monoclinic Sc4N2O3 (C2/m) was studied in HSE, where its Sc–neighbour distance averaged over the 3 closest atoms equals 2.086 Å.